Simulation summary

1. dimerized Si(100)-(2×1) with one terminal Si-Cl bond per dimer atom, etch step (*Si)2(*SiCl)Si• + CH2F2(g) → (*Si)2(*SiCl)SiF + CH2F(g) (the dangling bond taking F from CH2F2), supercell cross-section 1.18 nm²: rev-vdW-DF2//r2SCAN+rVV10 (remark: not checked against measurements) adsorption energy before reaction (negative if bound) -0.19 eV, reaction energy (from the separated reactants to the separated products) -0.43 eV, reaction energy (from the separated reactants to the adsorbed products, before desorption) -0.56 eV, desorption energy of the gaseous product 0.13 eV
2. Ge(001)-(2×1) with all other surface sites capped by H, reaction AsH3(g) → AsH2* + H* (dissociative adsorption) at the two atoms of one dimer (bare Ge and bare Ge), periodic surface cell, 2.56 nm²: HSE06-D3(BJ)//r2SCAN+rVV10 (remark: not checked against measurements) adsorption energy before reaction (negative if bound) -0.90 eV, reaction energy (from the separated reactants to the product) -2.02 eV
3. clean Si(001)-2×1, reaction SiH3CH3(g) → SiH2CH3* + H* (dissociative adsorption; SiH2CH3 goes to the C atom and H to the Si atom) at the two atoms of one dimer (bare Si and bare C), 2.36 nm² cell: HSE06-D3(BJ)//r2SCAN+rVV10 (remark: not checked against measurements) adsorption energy before reaction (negative if bound) -0.56 eV, reaction energy (from the separated reactants to the product) -2.52 eV
4. hydroxylated monoclinic-phase HfO2 (-111), OH site density 2.3 per nm² terminal plus 2.3 per nm² bridging, reaction OH* + EtSH → SEt* + H2O (surface group's replacement), periodic surface cell, 1.31 nm²: HSE06-D3(BJ)//r2SCAN+rVV10 (remark: not checked against measurements) adsorption energy before reaction (negative if bound) -1.19 eV, reaction energy (from the separated reactants to the separated products) -0.14 eV, reaction energy (from the separated reactants to the separated products, at the best site found) -0.37 eV, reaction energy (from the separated reactants to the adsorbed products, before desorption) -1.15 eV, desorption energy of the gaseous product 1.01 eV
5. amorphous Si3N4 with F and NH surface densities of 4.3 and 4.3 nm⁻², respectively, etch step (*N)2SiF2 + CHF3(g) → (*N)SiF3 + *N(CHF2) (CHF3 breaking the Si-N back bond; once the site has reacted with 1 HF), at the Si atom initially bonded to two F (1.58, 1.58 Å) and two N (1.72, 1.74 Å), 1.72 Å bond cleaved, 1.16 nm² surface cell: RPBE//r2SCAN+rVV10 (remark: not checked against measurements; one patch of a glass that a learned potential made; one site of one small amorphous model; the surface is metastable, as it has a lower form) adsorption energy before reaction (negative if bound) 0.04 eV, reaction energy (from the separated reactants to the product, at the best site found) -0.37 eV
6. a-SiO2 with 4.1 surface OH sites per nm², etch step (*O)3SiF + NH3(g) → (*O)2SiF(NH2) + *OH (NH3 breaking the Si-O back bond), Si site, starting coordination 1 F (1.58 Å) + 3 O (1.60, 1.61, 1.63 Å), rupture of the 1.61 Å bond, lateral cell area 1.45 nm²: HSE06-D3(BJ)//r2SCAN+rVV10 with a ωB97M-V cluster correction (remark: not checked against measurements; one patch of a glass that a learned potential made; one site of one small amorphous model; the reference surface relaxed to a lower form; the surface is metastable, as it has a lower form) adsorption energy before reaction (negative if bound) -0.66 eV, reaction energy (from the separated reactants to the product) -0.68 eV
7. α-AlF3(01-12) at its fivefold site, ligand transfer F* + Si(CH3)4 → CH3* + SiF(CH3)3, which hands CH3 to a top Al atom (originally bonded to 5 F), 1.92 nm² cell: RPBE//r2SCAN+rVV10 (remark: not checked against measurements) adsorption energy before reaction (negative if bound) 0.13 eV, reaction energy (from the separated reactants to the separated products) 1.25 eV, reaction energy (from the separated reactants to the adsorbed products, before desorption) 0.75 eV, desorption energy of the gaseous product 0.50 eV
8. otherwise H-covered Si0.5Ge0.5(001)-2×1, strained to the lattice of Si (−2.0%), reaction SiHCl3(g) → SiHCl2* + Cl* (dissociative adsorption; SiHCl2 goes to the Ge atom and Cl to the Si atom) at the two atoms of one dimer (bare Si and bare Ge), 2.36 nm² cell: HSE06-D3(BJ)//r2SCAN+rVV10 with a ωB97M-V cluster correction (remark: not checked against measurements; one random arrangement of the alloy) adsorption energy before reaction (negative if bound) -0.60 eV, reaction energy (from the separated reactants to the product) -2.29 eV
9. bare wurtzite ZnO(10-10), ligand transfer O* + BF3 → O-BF2* + F*, which hands F to a top Zn atom (originally bonded to 3 O), 1.34 nm² cell: ωB97M-V//r2SCAN+rVV10 (remark: not checked against measurements) adsorption energy before reaction (negative if bound) -1.96 eV, reaction energy (from the separated reactants to the product) -1.58 eV
10. adsorbate-free Rh(111), reaction TiCl4 → TiCl3* + Cl* (dissociative adsorption), periodic surface cell, 0.99 nm²: rev-vdW-DF2//r2SCAN+rVV10 (remark: not checked against measurements; its electronic state is in doubt; r2SCAN+rVV10's magnetism here may be an artefact) adsorption energy before reaction (negative if bound) -2.34 eV, reaction energy (from the separated reactants to the product) -2.43 eV
11. (110)-oriented rutile SnO2 with a bare surface, ligand transfer O* + Hhfac → O-H* + hfac*, which hands hfac to a top Sn atom (originally bonded to 5 O), 1.29 nm^2 surface supercell: rev-vdW-DF2//r2SCAN+rVV10 (remark: not checked against measurements; sensitive to the slab's thickness) adsorption energy before reaction (negative if bound) -1.24 eV, reaction energy (from the separated reactants to the product) -2.51 eV
12. bare beta-Ga2O3(010), ligand transfer O* + MoF6 → O-MoF5* + F*, which hands F to a top Ga atom (originally bonded to 3 O), 1.37 nm^2 surface supercell: r2SCAN+rVV10 (remark: not checked against measurements; a surface atom is also pulled from its site; the surface is metastable, as it has a lower form) adsorption energy before reaction (negative if bound) -3.11 eV
13. OH-terminated a-InGaZnO4, 6.9 OH/nm², etch step *Ga + *OH + HBr(g) → *Ga-Br + H2O(g) (HBr turning OH into H2O, with its Br going to Ga), 1.16 nm^2 surface supercell: RPBE//r2SCAN+rVV10 (remark: not checked against measurements; one patch of a glass that a learned potential made; the surface is metastable, as it has a lower form) adsorption energy before reaction (negative if bound) 0.03 eV, reaction energy (from the separated reactants to the separated products) -0.92 eV, reaction energy (from the separated reactants to the adsorbed products, before desorption) -1.25 eV, desorption energy of the gaseous product 0.33 eV
14. GaAs(110), with one OH on each top Ga and one H on each top As, etch step *AsH + HF(g) → F (on 1 Ga) + *AsH-H (HF splitting its H-F bond), 1.35 nm^2 surface supercell: HSE06-D3(BJ)//r2SCAN+rVV10 (remark: not checked against measurements; the surface is metastable, as it has a lower form) adsorption energy before reaction (negative if bound) -0.84 eV, reaction energy (from the separated reactants to the product) 0.21 eV
15. fluorinated α-Al2O3(0001) with 15.3 F/nm², ligand transfer F* + HI → I* + HF, which hands I to a top Al atom (originally bonded to 3 O and 3 F), 1.37 nm^2 surface supercell: ωB97M-V//r2SCAN+rVV10 (remark: not checked against measurements) adsorption energy before reaction (negative if bound) -0.17 eV, reaction energy (from the separated reactants to the separated products) 1.78 eV, reaction energy (from the separated reactants to the adsorbed products, before desorption) 1.65 eV, desorption energy of the gaseous product 0.13 eV